Calculated properties

| Crystal | System | Method | Remark | Computed gap between the filled and empty levels at Γ (in a periodic sheet of 81 atoms) [eV] |
|---|---|---|---|---|
| one He atom on free-standing pristine monolayer 1H-MoSe2 | in its physisorption well | r2SCAN+rVV10 | - | 1.56 |
| one H2 molecule on free-standing pristine monolayer 1H-MoS2 | dissociated and chemisorbed | r2SCAN+rVV10 | one such state, which may not be the lowest | 0.75 |